Computed values

According to PET-MAD-S 1.6 (machine-learned potential), CdSbP (C2, monoclinic) has a mean atomic volume of 27.1 Å³/atom.